[r2SCAN + a Boltzmann size-effect model] AlNbRu2 (Fm-3m), single-crystalline, (110) top surface, in-plane current with I ⟂ [1-10], specularity parameter p = 0 at all surfaces (remark: not checked against measurements; its bulk resistivity comes from a calculation that missed its lab check; it has a gap in HSE06, so may be no metal): resistivity of a 5 nm wide square wire at 295 K = 293 μΩ cm, resistivity of a 10 nm wide square wire at 295 K = 177 μΩ cm, resistivity of a 20 nm wide square wire at 295 K = 116 μΩ cm
[DFT-r2SCAN] amorphous InGaZnO4 quenched at 3 K/ps, Ga atom (neighbours O at 1.83, 1.91, 1.91, 1.99 and 2.13 Å; H at 2.13 Å; nearest metal Ga at 2.89 Å; 2.13 Å from the defect) at interstitial H (charge 0; as H on metal; nearest metals In at 2.0 Å, Ga at 2.1 Å, Ga at 2.7 Å, Ga at 2.7 Å and In at 2.8 Å) (remark: a learned potential made the glass; the structure isn't a minimum in HSE06; this form is never the stable one in HSE06): s-orbital spin population in the atom's PAW sphere = -0.004 electrons, p-orbital spin population in the atom's PAW sphere = -0.005 electrons, d-orbital spin population in the atom's PAW sphere = 0.007 electrons
[DFT-HSE06] O interstitial in amorphous In-Ga-Zn-O (In:Ga:Zn = 1:3:6), at a site where it rests at charge 0 as a peroxide ion, with O bonded to Ga at 1.92 Å, Zn at 2.23 Å, and O bonded to Ga at 1.92 Å, Ga at 1.94 Å, Fermi level at the conduction band minimum, against ½O2 (remark: a learned potential made the glass; not checked against measurements, and a related check on crystals missed; one site in one model): E_f (q = 0) = 1.14 eV, E_f (q = -2) = -1.37 eV
[PBEsol on HSE06 geometries] GaAs, P_Ga, charge +1, spin 1/2, about C3v symmetry, nucleus: As with 4 Ga at 2.45 to 2.47 Å, 4.0 Å from the atom with the most spin, mean of 3 alike: ⁷⁵As NQCC = 15.1 MHz, spin density integrated over the atom's Voronoi cell = 0.007 electrons
[DFT-r2SCAN] bixbyite In2O3, (N_O–Si_In) defect complex, charge 0, C1 symmetry, local vibrational mode: the 4th highest of 7 found about its light atoms (remark: its lab check passed, but had no case like this; the structure may be metastable in r2SCAN): harmonic vibrational wavenumber = 666 cm^-1, wavenumber ν̃ in the harmonic approximation (Si-30 replacing Si-28 on the defect's Si site) = 661 cm^-1, harmonic frequency with ¹⁸O substituted for ¹⁶O at a nearby O site = 648 cm^-1
[CCSD(T)//ωB97X-D3(BJ)] electron-induced heterolytic cleavage GeBr3I → GeBr2I⁺ + Br⁻ in the gas phase (remark: not checked against measurements): thermochemical threshold Eth(0 K) = 7.63 eV
[r2SCAN+rVV10] vacancy-compensated La-doped Pca2₁ ZrO2, La on 6.25% of cation sites and vacancies on 1.56% of O sites, (001) thin film under -1% epitaxial strain, equal biaxial, one Zr30La2O63 SQS supercell, single-domain, Cartesian 1 along the longest lattice vector of the polar cell, 3 along +P with fluorite as the zero of polarization: e33^clamped-ion = 0.63 C/m², e33 − e33^(0), with e33^(0) the clamped-ion term = -2.02 C/m², C33 at fixed internal atomic coordinates = 416 GPa
[scalar-relativistic Hartree-Fock] an isolated pair of neutral F and Rb atoms, lowest electronic state found, relative to the separate atoms (remark: not checked against measurements): E_int at R = 0.15 Å = 11008.0 eV, E_int at R = 0.2 Å = 6436.2 eV, E_int at R = 0.25 Å = 4108.5 eV, E_int at R = 0.3 Å = 2705.7 eV, E_int at R = 0.35 Å = 1843.4 eV, E_int at R = 0.4 Å = 1297.7 eV